Pb₂ZrTiO₆ (lead zirconate titanate 50/50) (P4mm, #99), (100) biaxial strain, ε = -3% by rev-vdW-DF2 → hole effective mass (harmonic mean over directions) 0.510 m_e, energy difference ΔE with respect to the unstrained lattice 17.75 meV per atom, average in-plane stress (tensile positive) -7.271 GPa